At the r2SCAN molecular dynamics level, the aluminum recoil atom in hexagonal aluminum nitride (P6₃mc) (wz structure, 4 N nearest neighbours, 192 atoms at 0 K, kick direction [-0.52 1 -0.48 0.13], angular offset 41° from a neighbour bond, impact parameter 0.4 Å relative to the Al atom 3.1 Å along the path, one simulation with 61.6 eV kinetic energy given to the PKA) shows a number of aluminum vacancies remaining of 1, a number of nitrogen vacancies remaining of 0.00, a final count of defect atoms (interstitials + shifted atoms + antisites) of 2, a number of same-species replacements of 0.00 and a final PKA displacement of 3.8 Å.

At the RPBE on r2SCAN geometries level, Mo replacing Si (Mo_Si) in orthorhombic iridium monosilicide (Pnma) (Δμi ≤ 0 and vacancy E_f ≥ 0 as the only bounds on the rich limits, no limits from other compounds) (remark: not checked against measurements) shows a heat of solution of bulk molybdenum at the Ir-rich limit of 0.99 eV and a heat of solution of bulk molybdenum at the Si-rich limit of 2.31 eV.

According to r2SCAN on HSE06 geometries, the Ti-Sn pair (Ti_Hf–Sn_Hf) in baddeleyite-type hafnium dioxide (charge -1, spin 1/2, about C1 symmetry, nucleus: Sn with 6 O at 2.02 to 2.20 Å, part of the defect, 3.18 Å from the atom with the most spin) has a Voronoi spin population of the atom of 0.007 electrons.

According to PBEsol + non-self-consistent spin-orbit coupling on rescaled r2SCAN geometries, an isolated 0.63 nm thick (01-12) slab of trigonal Al₃Pt₂ (P-3m1) (9-layer slab) has a Fermi-level DOS per atom of 0.350 states/(eV atom).

At the HSE level, Mg on Ga's site next to Mg on Ga's site in wurtzite GaN (P63mc) (charge -1, spin 1/2, about Cs symmetry, nucleus: Ga with 4 N at 1.93 to 1.95 Å, 1.93 Å from the atom with the most spin, mean of 2 alike) (remark: the isotropic part lacks core polarization) shows an isotropic hf interaction constant a of ⁶⁹Ga of -95.9 MHz and a Ga-69 dipolar hyperfine constant A_dip (A∥ = A_iso + 2A_dip) of -1.74 MHz.

At the HSE06 ΔSCF level, an O atom (bonded to 2 Hf at 1.97 to 2.04 Å and 1 Zn at 2.08 Å; 2.5 Å from the defect's centre; 1.6 Å into the amorphous HfO2 from the interface) at interstitial O (charge -2; 0.7 Å into the amorphous HfO2 from the interface) in a stack of amorphous HfO₂/amorphous In₃GaZn₂O₈ heterostructure (remark: atoms' shifts narrowly missed their lab check; one small model of the interface; includes a wider rearrangement of the stack) shows a ΔEB(O 1s) referenced to the average line position inside the a-HfO₂ layer without the defect of -1.02 eV.

At the GGA-PBEsol level, wurtzite ZnO with Na on 8.33% of the cation sites and compensating vacancies on 4.17% of the O sites (stress-free, one quasi-random Zn44Na4O46 cell) (remark: not checked against measurements; the gap is narrow, which makes responses unsure) shows an open-circuit longitudinal sound velocity along the c axis of 5.92 km/s.

According to r2SCAN on r2SCAN+rVV10 geometries, a C atom (bonded to O and Mo, and to O of the surface) of intact adsorbed Mo(CO)6 on pristine hexagonal La₂O₃(0001) (adsorbate coverage of 0.83 per nm²) (remark: a bond of the surface opens) has a Bader effective charge of carbon in the ground state of 1.20 e.

At the r2SCAN+rVV10 level, initially unpassivated iridium (100) surface with iodine adsorbed to an areal density of 13.6 atoms/nm² (1.18 nm² surface cell) (remark: a rebuilt layer, which a real surface needn't reach; from a provisional projection) shows a pre-modification mean ICOHP of the Ir-Ir back bonds that survive, at surface Ir that becomes bonded to 2 added I of -1.61 eV and an avg. ICOHP (Ir–Ir back bonds, intact), after modification, surface Ir bound to 2 added I of -1.53 eV.

According to r2SCAN molecular dynamics, the recoil ejection of Zn from the surface of bare wurtzite ZnO(10-10) (kick along the outward normal to the Zn atom, which has 3 Zn-O bonds to the surface and lies 0.34 Å below the highest atom, 1.34 nm² cell at 0 K) (remark: not checked against measurements) has an estimated kinetic energy remaining in the outward motion of Zn once free of the surface, given a recoil of 9.847 eV of 0.18 eV, an estimated kinetic energy remaining in the outward motion of Zn once free of the surface, given a recoil of 10.44 eV of 1.46 eV and an estimated kinetic energy remaining in the outward motion of Zn once free of the surface, given a recoil of 11.67 eV of 3.24 eV.

At the r²SCAN level, an O atom (bonded to 1 In and 3 Zn; to 2 In and 2 Zn without the defect; 2.03 Å from the defect) at an O vacancy with one H 3.5 Å away (charge -1; as H on metal; the missing O was bonded to 1 In and 3 Zn; the metals nearest to the vacant site are Zn at 1.5 Å, Zn at 2.0 Å, Zn at 2.1 Å, In at 2.1 Å and In at 3.5 Å) in amorphous oxide of In and Zn in the atomic ratio 1:3 (remark: not checked against measurements; a learned potential made the glass; it may ionize in a larger cell; metals trap two of the electrons, and in HSE06 such forms are almost never as stable as charge +1; without the cell's charged background, about 0.2 eV higher per unit of positive charge; with the core hole its sign may differ) shows an O 1s binding energy shift in the initial-state approximation, relative to the O mean in the pristine film of 0.05 eV and an initial-state O 1s core-level binding energy shift relative to the same atom in the defect-free structure of 0.12 eV.

According to HSE, an O vacancy defect near the interface of an amorphous SiO₂ film with a β-Ga₂O₃(010) substrate (distance to interface 1 = 4.3 Å, in a-SiO₂, Si coordination number 2) (remark: one site in one model; shallow levels aren't counted; a nearby site is lower; a lower state of another sort isn't counted) has a stable charge with the Fermi level at the VBM of β-Ga₂O₃ of 2 e and an equilibrium charge state for EF at EC of β-Ga₂O₃ of 0.00 e.

At the harmonic transition-state theory on rev-vdW-DF2 level, the reaction Ti(C6H6)2* → Ti(cyclo[CCHCHCHCHCH])(C6H6)* + H* on N/Ti-terminated TiN(100) (remark: this method missed its lab check on barriers; the barrier may be too low, as DFT didn't follow the whole path) shows a log10(kf/s⁻¹) at 200 °C of 2.9, a log10(kf/s⁻¹) at 300 °C of 4.6, a log10(kf/s⁻¹) at 400 °C of 5.8, a 300 °C reverse rate constant per site at unit coverages, log10(k/s⁻¹) of 4.2 and a log10 of the reaction probability per gas-surface collision at 300 °C of -4.5.

At the DFT-LDA level, polar orthorhombic (Pca21) HfO2 with Ag on 6.25% of the cation sites and compensating vacancies on 4.69% of the O sites (stress-free, one quasi-random Hf30Ag2O61 cell, single domain, axis 1 the long one and 3 along the polarization as counted from fluorite) (remark: not checked against measurements) shows an effective thin-film piezoelectric constant d33,f, clamped in plane, along c of -1.33 pm/V.

According to RPBE//rev-vdW-DF2, the reaction Rh(MeCp)(chd)* → Rh(cyclo[CH2CHCHCHCHCH])(MeCp)* + H* on Rh(211) precovered with 1.7 (MeCp) per nm² (1.78 nm² cell, chd: 1,3-cyclohexadiene) (remark: the layer has a lower arrangement that the search missed; the barrier may be too high, as the path starts above the reactants' lowest state; the saddle has no imaginary mode on a rigid slab; DFT didn't follow the whole path; the clean surface's value is doubtful) has a transition-state destabilization relative to the clean surface, both energies referenced to the gas (positive = less stable) of 2.43 eV.

At the DD-RSH-CAM level, Hf replacing Ta (Hf_Ta) in B-tantalum(V) oxide (C2/c) (remark: spin-orbit coupling matters here, and is left out; less sure for a partly filled d or f shell; a charge may not be stable; this method missed its lab check) shows a charge-state transition level (+/0) referenced to the VBM of 1.46 eV and a charge-state transition level (+/0) under the CBM of 4.19 eV.

At the ωB97M-V/C-PCM//B3LYP-D4 level, the aqueous cleavage of the Hf-O bond of Hf(OH)3-OY(OH)2(H2O) (a cluster model of doped or mixed HfO2) by HF2⁻ (3 further explicit waters, etchant at 1 mol/L, a path on which the metal first binds the new group) (remark: this method missed its lab check; the change with temperature is unreliable; the metal has fewer neighbors than in many solids, so may react far more easily than its film; the metal may hold too few waters; ωB97M-V's barriers on metals are below measured ones; forms with a further bridge, which can be much lower, were left out) shows a log₁₀(k_TST/s⁻¹) per bond (80 °C, [etchant] = 1 M) of 2.3.

At the ωB97M-V with measured sublimation enthalpies and rev-vdW-DF2's formation energy of the solid level, the reaction Ti(N(CH3)2)3Cp(g) + SiCl4(g) → TiSi(s) + 4 C2H4(g) + 3 HCN(g) + 4 HCl(g) (remark: this method missed its lab check) shows a reaction enthalpy at 298 K of 9.04 eV.

At the HSE06 on r2SCAN geometries level, an O atom (bonded to 3 Zn; to 4 Zn without the defect; 2.97 Å from the defect) at an O vacancy holding one H (charge +1; as H on metal; the missing O was bonded to 5 Zn; nearest metals Zn at 1.9 Å, Zn at 2.3 Å, Zn at 2.3 Å, Zn at 2.4 Å and Zn at 2.7 Å) in amorphous oxide of Ga and Zn in the atomic ratio 1:5 (remark: such values missed their lab check; a learned potential made the glass; the sign means little, as η is near 1) shows a C_Q(¹⁷O) of 4.21 MHz.

According to HSE, an O vacancy with added H and OH near the interface of SiO2 on Si(001) (model 2) (0.8 Å deep in Si, measured from interface 1) (remark: one site in one model; its rebonding leaves an atom further out short of a bond) has a net spin magnetic moment in charge state -2 of 0.00 Bohr magnetons.

At the ωB97M-V//ωB97X-D3(BJ) level, the gas-phase dissociation Se(NEt2)(OH)⁺ → Se(NEt2)⁺ + OH (remark: not checked against measurements; the ion is at best metastable) shows a 0 K dissociation energy of 2.50 eV.

According to HSE06 ΔSCF on r2SCAN+rVV10 geometries, a surface Al atom (bonded to 3 O, and to Cl of the adsorbate; 0.7 Å above the adsorbate-free surface's top heavy atom) beside intact adsorbed WOCl4 on clean α-Al₂O₃(0001) surface (adsorbate coverage of 0.73 per nm²) (remark: its lab check passed, but had no case like this; partly dissociated, with a bond stretched by over 18%; its calibration, in a metal, may not carry over; at best metastable, as a reacted form is lower; a bond of the surface opens) has an EB(Al 2p3/2) (adsorbate-free surface E_vac = 0, calibrated to one experimental line) of 79.30 eV.

At the HSE06 ΔSCF on r2SCAN+rVV10 geometries level, a surface O atom (bonded to Ti, and to Zr of the adsorbate; 0.3 Å above the adsorbate-free surface's top heavy atom) beside the adsorbed product of the step O-H* + Zr(NMe2)4 → O-Zr(NMe2)3* + HNMe2 on anatase TiO₂(001) hydroxylated to 4.7 terminal OH groups/nm² (adsorbate coverage of 0.78 per nm²) (remark: its lab check passed, but had no case like this; the real surface's full reconstruction is left out; the product may have lower forms) shows an EB(O 1s) (adsorbate-free surface E_vac = 0, calibrated to one experimental line) of 535.29 eV and a ΔBE(O 1s) vs. the substrate peak of -0.47 eV.

According to r2SCAN on r2SCAN+rVV10 geometries, a free-standing (101) slab of tetragonal (P42/nmc) Hf₀.₅Zr₀.₅O₂ with 6 cation layers (hkl referred to a 3.6×3.6×5.2 Å cell, Hf/Zr alternating planes, clean surfaces, 2 In substituting Hf and 1 O vacancy per 45 Å², dopants in cation layer 2) (remark: not checked against measurements; the doped film is only metastable) has an In incorporation energy per In (bixbyite In₂O₃ in, monoclinic HfO₂ out) of 0.093 eV per In and a change in vacuum-level discontinuity on dopant incorporation (surface near the dopants minus remote surface) of -0.96 eV.

At the HSE06 on r2SCAN geometries level, an In atom (bonded to 5 O; 2.62 Å from the defect) at interstitial H (charge -1; as a hydroxyl; nearest metals In at 2.6 Å, In at 2.7 Å, In at 3.2 Å, In at 3.2 Å and In at 3.4 Å) in amorphous oxide of In and Zn in the atomic ratio 1:1 (remark: such values missed their lab check, which had only other elements; a learned potential made the glass; it may ionize in a larger cell; metals trap two of the electrons, and in HSE06 such forms are almost never as stable as charge +1) shows a ¹¹⁵In quadrupolar coupling constant C_Q of -158 MHz.

At the r²SCAN level, c-Ge (Fd-3m) at a substitutional V doping level of 6.8×10²⁰ cm⁻³ (atomic fraction 1.56%) (periodic charge-neutral doping, pristine r2SCAN lattice constants, SOC not included, using the L-valley conduction band edge) (remark: not checked against measurements) shows an average energy above EV of the second-lowest minority-spin V d-derived level in the CB of 2.94 eV, a bottom of the second-lowest minority-channel V d state in the conduction band, referenced to the valence band top of 2.74 eV, an E_top of the second-lowest minority-spin V-d resonance in the conduction band, relative to the valence-band maximum of 3.12 eV, an occupation of the second-lowest V-d state within the conduction band (minority-spin channel) of 0.0 % and a fraction on V of the second-lowest minority-spin V d level in the conduction band of 40 %.

At the r2SCAN+rVV10 level, planar-constrained hexagonal h-GaN with 12.5% of the cations replaced by Mg and 12.5% by Ge (0 GPa, Ga₃₆Mg₆Ge₆N₄₈ quasirandom supercell, single configuration) shows an effective coordination number (ECN) of N of 3.7 and an average bond length of N of 1.958 Å.

At the HSE06 on r2SCAN geometries level, an O atom (bonded to 1 In and 2 Ga; 3.16 Å from the defect) at an O vacancy (charge +2; the missing O was bonded to 1 Ga and 2 Zn; nearest metals Ga at 2.2 Å, Zn at 2.4 Å, Zn at 2.6 Å, Ga at 3.2 Å and Ga at 3.5 Å) in non-crystalline In–Ga–Zn oxide with [In]:[Ga]:[Zn] = 1:4:1 (remark: such values missed their lab check; a learned potential made the glass; includes a lasting rearrangement of the glass) shows a C_Q(¹⁷O) of 4.42 MHz.

At the PBEsol on r2SCAN geometries level, Ge hopping between interstitial positions in trigonal divanadium nitride (P-31m) (remark: not checked against measurements) shows an activation energy for migration within the (001) plane of 1.78 eV, a barrier to long-range 3D migration of 2.78 eV and a transition-state solution energy of Ge, highest saddle, vs. elemental bulk Ge of 6.62 eV.

At the r2SCAN-D4/SMD//B3LYP-D4 level, the OH⁻-induced splitting of the Si–Si linkage in Si(SiH₃)₂F-SiH₃ (a molecular model of silicon) in water with N(CH₃)₄⁺ present (with 3 extra water molecules treated explicitly, 1 mol L⁻¹ preassembled etchant, via an associative pathway) (remark: this method missed its lab check; in ωB97M-V/SMD it lies below a neighboring minimum, so is no barrier from that side; a structure keeps a stray imaginary mode) shows a ΔG‡(TS1) vs. separated reactants (Si–O formation + H transfer, 25 °C) of 17.4 kJ mol⁻¹.

According to HISS, Mg replacing Ti (Mg_Ti) in tetragonal strontium titanium oxide (overall spin moment 0 μB when the defect charge is 0, 1 μB when it is -1, metastable arrangement when it is -1) (remark: one charge is never the lowest (negative U); one vibration describes it poorly; depends on the cell's size; may include a distortion of the host itself; from an extrapolated curve; such barriers missed their lab check, and real ones can be far lower) has a classical electron capture barrier at charge 0 from the configuration coordinate diagram of 0.34 eV, a Marcus-theory energy barrier to electron capture, initial charge 0 of 0.18 eV and a Marcus-theory energy barrier to hole capture, initial charge -1 of 0.50 eV.

At the optB88-vdW//rev-vdW-DF2 level, Al(dmap)(CH3) adsorbed on Al/Cu-terminated θ-CuAl2(101) (dmap: 1-dimethylamino-2-propoxide) (remark: the same calculation in rev-vdW-DF2 missed its lab check) shows an E_form (ref. Al(s), CH₄(g), H₂O(g), NH₃(g), H₂(g)) of 1.79 eV.